* F/AlN(0001) at θ = 0.75 F per surface Al, surface Al atom (bonded to 3 N, and to F of the adsorbate; 1.8 Å below the adsorbate-free surface's top heavy atom; one of 2 alike) beside intact adsorbed WF6, surface coverage 1.00 nm⁻²: r2SCAN+rVV10 (remark: the slab has an unscreened polarization field; a bond of the surface opens) Al-N bond length (min) 1.85 Å, largest bonded Al–N distance 1.88 Å, substrate–adsorbate bond distance d(Al–F) 1.81 Å